With PBE0, we obtain for Mg2Zn4Se4TeS (space group Cm, #8) (remark: doubtful: it includes the strain energy of another functional's geometry) a mixing enthalpy with respect to Imm2 MgZn2Se2Te and Imm2 MgZn2Se2S of 8.886 meV atom⁻¹.